Simulation summary

* Mg2Sn2SbPAs2 [P1], 1 + 1 superlattice: PET-MAD-S 1.6+D3(BJ) (machine-learned potential) bulk elastic modulus 50 GPa
* In2GaAlSb4 [Cm]: PET-OMAD-S (machine-learned potential) bulk elastic modulus 45 GPa
* TaNbS4 [R3m], SL with (m, n) = (1, 1): HSE06+D3(BJ) bulk elastic modulus 65 GPa
* AgAuAl2 [Pm], 1 + 1 superlattice: MACE-MPA-0 (machine-learned potential) bulk elastic modulus 90 GPa